Computed values

Formula; System; Functional; Remark; Result
W(110) (clean surface); ordered monolayer of the thiol C12H10S (R-SH → RS* + ½ H2, R = biphenyl-4-yl), coverage 4.04 molecules nm⁻², 2 per surface cell; rev-vdW-DF2; not checked against measurements; "monolayer formation energy per molecule from the uncoated substrate and the vapor (negative values favorable) -3.07 eV; area-normalised energy of reaction between the uncoated substrate and the vapour (negative when exothermic) -12.4 eV/nm²; WF of the uncoated surface 5.07 eV"
Cu(100) (clean surface); ordered monolayer of the phosphonic acid C12H27O3P (R-PO(OH)2 → RPO3H* + ½ H2, R = dodecyl), coverage 4.51 molecules nm⁻², 2 per surface cell; rev-vdW-DF2; not checked against measurements; "monolayer formation energy per molecule from the uncoated substrate and the vapor (negative values favorable) -2.68 eV; area-normalised energy of reaction between the uncoated substrate and the vapour (negative when exothermic) -12.1 eV/nm²; WF of the uncoated surface 4.81 eV"
pristine Cu₂O(111); ordered monolayer of the phosphonic acid C6H7O3P (R-PO(OH)2 → RPO3H* + H*, R = phenyl, H* on a surface anion), coverage 3.23 molecules nm⁻², 1 per surface cell; rev-vdW-DF2; "not checked against measurements; a non-stoichiometric surface may be more stable; includes a rearrangement of the surface"; "monolayer formation energy per molecule from the uncoated substrate and the vapor (negative values favorable) -2.46 eV; area-normalised energy of reaction between the uncoated substrate and the vapour (negative when exothermic) -7.9 eV/nm²"
bare Pt(111); ordered monolayer of the thiol C8H18S (R-SH → RS* + ½ H2, R = octyl), 4.28 molecules per nm², 2 per cell; rev-vdW-DF2; not checked against measurements; "monolayer formation energy per molecule from the uncoated substrate and the vapor (negative values favorable) -2.13 eV; area-normalised energy of reaction between the uncoated substrate and the vapour (negative when exothermic) -9.1 eV/nm²; WF of the uncoated surface 5.99 eV"
bare α-Al2O3(0001); ordered monolayer of the phosphonic acid C11H25O4P (R-PO(OH)2 → RPO3H* + H*, R = 11-hydroxyundecyl, H* on a surface anion), 3.41 molecules per nm², 2 per cell; rev-vdW-DF2; "not checked against measurements; protons moved, so the layer isn't quite the equation's product; includes a rearrangement of the surface"; "monolayer formation energy per molecule from the uncoated substrate and the vapor (negative values favorable) -4.44 eV; area-normalised energy of reaction between the uncoated substrate and the vapour (negative when exothermic) -15.1 eV/nm²"
α-quartz SiO₂(0001) surface with a geminal silanol density of 9.7 nm⁻²; ordered monolayer of the aminosilane C12H29NSi (O-H* + R-SiMe2(NMe2) → O-SiMe2R* + HNMe2, R = octyl), coverage 3.25 molecules nm⁻², 2 per surface cell; rev-vdW-DF2; not checked against measurements; "monolayer formation energy per molecule from the uncoated substrate and the vapor (negative values favorable) -0.67 eV; area-normalised energy of reaction between the uncoated substrate and the vapour (negative when exothermic) -2.2 eV/nm²"
bare monoclinic HfO2(-111); ordered monolayer of the phosphonic acid C12H11O3P (R-PO(OH)2 → RPO3H* + H*, R = biphenyl-4-yl, H* on a surface anion), 4.58 molecules per nm², 2 per cell; r2SCAN+rVV10 on rev-vdW-DF2 geometries; "not checked against measurements; a proton has passed between the heads, so the equation gives their average form"; monolayer formation energy per molecule from the uncoated substrate and the vapor (negative values favorable) -3.48 eV
bare Co(0001); ordered monolayer of the phosphonic acid C8H19O3P (R-PO(OH)2 → RPO3* + H2, R = octyl), 4.76 molecules per nm², 1 per cell; BEEF-vdW on rev-vdW-DF2 geometries; not checked against measurements; "monolayer formation energy per molecule from the uncoated substrate and the vapor (negative values favorable) -1.34 eV; WF of the uncoated surface 5.14 eV"
bare m-ZrO₂(1̄11) surface; ordered monolayer of the phosphonic acid C8H19O3P (R-PO(OH)2 → RPO3H* + H*, R = octyl, H* on a surface anion), coverage 2.25 molecules nm⁻², 1 per surface cell; BEEF-vdW on rev-vdW-DF2 geometries; "not checked against measurements; protons moved, so the layer isn't quite the equation's product"; monolayer formation energy per molecule from the uncoated substrate and the vapor (negative values favorable) -3.22 eV
clean (101) facet of anatase-phase TiO₂; ordered monolayer of the amine C4H11N (R-NH2 → RNH2*, R = butyl), coverage 3.45 molecules nm⁻², 2 per surface cell; BEEF-vdW on rev-vdW-DF2 geometries; not checked against measurements; monolayer formation energy per molecule from the uncoated substrate and the vapor (negative values favorable) -1.14 eV
Ir(111) (clean surface); ordered monolayer of the thiol C12H26S (R-SH → RS* + ½ H2, R = dodecyl), coverage 5.24 molecules nm⁻², 1 per surface cell; BEEF-vdW on rev-vdW-DF2 geometries; "not checked against measurements; a thicker slab probably binds a little more strongly"; monolayer formation energy per molecule from the uncoated substrate and the vapor (negative values favorable) -2.11 eV
bare TiN(100); ordered monolayer of the phosphonic acid C18H39O3P (R-PO(OH)2 → RPO3* + H2, R = octadecyl), 3.74 molecules per nm², 1 per cell; r2SCAN+rVV10 on rev-vdW-DF2 geometries; not checked against measurements; "monolayer formation energy per molecule from the uncoated substrate and the vapor (negative values favorable) -4.50 eV; WF of the uncoated surface 2.80 eV"
bare m-WO₃(001) surface; ordered monolayer of the phosphonic acid C18H39O3P (R-PO(OH)2 → RPO3H* + H*, R = octadecyl, H* on a surface anion), coverage 1.84 molecules nm⁻², 1 per surface cell; r2SCAN+rVV10 on rev-vdW-DF2 geometries; "not checked against measurements; protons moved, so the layer isn't quite the equation's product"; monolayer formation energy per molecule from the uncoated substrate and the vapor (negative values favorable) -3.38 eV
Ru(0001) (clean surface); ordered monolayer of the amine C12H27N (R-NH2 → RNH2*, R = dodecyl), coverage 3.97 molecules nm⁻², 1 per surface cell; optB88-vdW on rev-vdW-DF2 geometries; not checked against measurements; monolayer formation energy per molecule from the uncoated substrate and the vapor (negative values favorable) -2.46 eV
bare Mo(110); ordered monolayer of the phosphonic acid C4H11O3P (R-PO(OH)2 → RPO3* + H2, R = butyl), 4.77 molecules per nm², 1 per cell; optB88-vdW on rev-vdW-DF2 geometries; not checked against measurements; monolayer formation energy per molecule from the uncoated substrate and the vapor (negative values favorable) -3.69 eV
bare Au(111); ordered monolayer of the carboxylic acid C13H26O2 (R-COOH → RCOO* + ½ H2, R = dodecyl), 5.49 molecules per nm², 2 per cell; r2SCAN+rVV10 on rev-vdW-DF2 geometries; "not checked against measurements; without the herringbone reconstruction"; "monolayer formation energy per molecule from the uncoated substrate and the vapor (negative values favorable) -0.87 eV; WF of the uncoated surface 5.28 eV"
bare Rh(111); ordered monolayer of the thiol C8H18S (R-SH → RS* + ½ H2, R = octyl), 5.36 molecules per nm², 1 per cell; BEEF-vdW on rev-vdW-DF2 geometries; not checked against measurements; "monolayer formation energy per molecule from the uncoated substrate and the vapor (negative values favorable) -1.98 eV; WF of the uncoated surface 5.36 eV"
Ta(110) (clean surface); ordered monolayer of the carboxylic acid C13H26O2 (R-COOH → RCOO* + ½ H2, R = dodecyl), coverage 3.72 molecules nm⁻², 2 per surface cell; rev-vdW-DF2; "not checked against measurements; a carboxylate has bent over, and binds through its carbon too"; "monolayer formation energy per molecule from the uncoated substrate and the vapor (negative values favorable) -4.26 eV; area-normalised energy of reaction between the uncoated substrate and the vapour (negative when exothermic) -15.9 eV/nm²"